barium molybdate(VI) in I41/amd, No. 141, W incorporated on the Mo sublattice, 1 out of 8 / DFT-HSE06 / calculated widest gap in the density of states around EF 5.590 eV / calculated energy of the lowest unoccupied state relative to the highest occupied state 5.590 eV [observed: undoped BaMoO4 (scheelite, I41/a): optical gap 4.3 eV (powder, solid-state synthesis at 900 C, crystallite size 154 nm, UV-Vis absorption)]
Y6TaNbO14 in C2/m, No. 12, neutral O vacancy (site 4 of 5), 44-atom supercell / WC / calculated widest gap in the density of states around EF 2.127 eV / calculated energy of the lowest unoccupied state relative to the highest occupied state 0.354 eV
Mn3Au4 in I4/mmm, No. 139, (110) surface, 4.7 Å thick film / GAM (remark: not the ground state; doubtful: it includes the strain energy of another functional's geometry) / surface energy per unit area 0.59 J/m2
Zr2ZnAl, (100) film, about 11 Å thick ({110} on the underlying tetragonal axes), with In for the outermost Al / HSE12s / density of states within about 0.2 eV of the Fermi energy 0.721 states/eV per atom
CoAu2In2 in P3m1, No. 156, Cu incorporated on the Au sublattice (11-fold site), 1 out of 12 / DFT-PBEsol / density of states within about 0.4 eV of the Fermi energy 0.772 states/eV per atom / spin polarization near the Fermi level -42.04 % / total magnetization of the cell 5.704 Bohr magnetons / max. atomic spin moment ms 1.047 Bohr magnetons
Rh2CoAl in Fm-3m, (110) surface, 8.3 Å film / DFT-r2SCAN / mean distance to the closest neighbouring atom 2.517 angstrom / z_max − z_min of the slab's atomic positions 6.332 angstrom / smallest interatomic separation 2.479 angstrom
InGaAl2Sb4 in Amm2, No. 38, neutral Sb vacancy (site 2 of 6), 32-atom supercell / DD-RSH-CAM / total magnetization of the cell 1 Bohr magnetons / max. atomic spin moment ms 0.062 Bohr magnetons
Rb2O, (10-10) film, about 14 Å thick / DFT-PBEsol / valence band maximum below the vacuum level 1.71 eV
InCoSb in F-43m, No. 216, Ir incorporated on the Co sublattice, 1 out of 8 / AM05 / density of states within about 0.4 eV of the Fermi energy 0.706 states/eV per atom
ScIn5Sb2Te4 in P1 / DFT-r2SCAN / average nearest-neighbor distance around In (CN = 6) 3.116 angstrom
Y2RhAl4Ge2 in I4/mmm, No. 139, (100) surface, 8.3 Å thick film / DFT-HSE06 / density of states within about 0.2 eV of the Fermi energy 0.390 states/eV per atom
MgAgSn in I4/mmm, No. 139, (110) surface, 4.5 Å thick film / DFT-HSE06 / density of states within about 0.2 eV of the Fermi energy 0.204 states/eV per atom
La3Rh9B2Ge in P-3m1, No. 164, neutral interstitial B, 30-atom supercell, referenced to the pure elements / DFT-HSE06 (remark: doubtful: it includes the strain energy of another functional's geometry) / formation energy E_f 0.16 eV
Hg4S2SeTe in Pmm2, neutral Hg-on-Te antisite, 32-atom cell, from the pure elements / DFT-HSE06 (remark: doubtful: it includes the strain energy of another functional's geometry) / formation energy E_f 1.27 eV
CsRb2YI6 in R3, No. 146, Br incorporated on the I sublattice (site 1 of 2), 1 out of 18 / DFT-HSE06 / substitution energy E_sub -0.58 eV
TaWS4 in R3m, No. 160, Bi incorporated on the S sublattice (site 4 of 4), 1 out of 16 / r²SCAN+D3(BJ) / density of states within about 0.4 eV of the Fermi energy 0.248 states/eV per atom